Simulation summary

Formula & System & Method & Remark & ⁶⁷Zn C_Q [MHz] \\
\hline
InGaZnO$_{4}$ (amorphous) & Zn atom (bonded to 4 O; 2.97 Å from the defect) at interstitial H (charge -1; as a hydroxyl; nearest metals Ga at 2.4 Å, Ga at 2.6 Å, Zn at 2.9 Å, In at 2.9 Å and Zn at 3.0 Å) & LAK on r2SCAN geometries & such values missed their lab check; a learned potential made the glass; it may ionize in a larger cell; metals trap two of the electrons, and in HSE06 such forms are almost never as stable as charge +1; includes a lasting rearrangement of the glass & 27.8 \\